Within optB88-vdW, MnRh in Pmma is found to have a DOS near E_F (about ±0.4 eV) of 1.043 states/eV per atom and a highest spin moment of any atom of 2.360 Bohr magnetons. In experiments on MnRh (tetragonal CuAu (L1_0) type, P4/mmm), the ordered moment is 2.3 μB (for Mn, 77 K, neutron diffraction).
Within HSE06, AlSnS2 in I4/mcm is found to have an enthalpy of formation of -0.76 eV atom⁻¹.
trigonal TiSnS₄ in P3m1 (-2% isotropic strain within the (0001) plane) was studied in r²SCAN+rVV10, where its volume per atom equals 20.9 Å^3/atom.
Within DD-RSH-CAM, triclinic Al₃GaS₂Te₄ in P1 is found to have a theoretical bandgap of 3.15 eV.